Calculated properties

crystal  symmetry  method  remark  ΔH_mix relative to Li₂RbPS₄ (I4̄2m) and Li₂RbPSe₄ (I4̄2m) [meV per atom]
Li2RbPSe2S2  Fmm2  hybrid DFT (HSE06)  doubtful: it includes the strain energy of another functional's geometry  4.796